When Cu solute at the Σ9 (221)[11̄0] STGB in fcc Ir (1.13 at/nm² of solute) is calculated with DFT (r2SCAN) (remark: this method missed its lab check), the segregation energy from its most stable site in bulk Ir (negative if bound) (most stable site) is -0.21 eV.